DFT results

the reaction SiHOH* → OH* + SiH* on Mo(321) by harmonic transition-state theory on r2SCAN+rVV10//rev-vdW-DF2 (remark: the same calculation in rev-vdW-DF2 missed its lab check on barriers; further bonds break past the saddle) → log10 of the rate constant of the forward reaction in s⁻¹ at 200 °C 9.4, log10 of the rate constant of the forward reaction in s⁻¹ at 300 °C 9.9, log10 of the rate constant of the forward reaction in s⁻¹ at 400 °C 10.2, log10 of the reverse reaction rate per site in s⁻¹ at unit coverages and 300 °C 2.6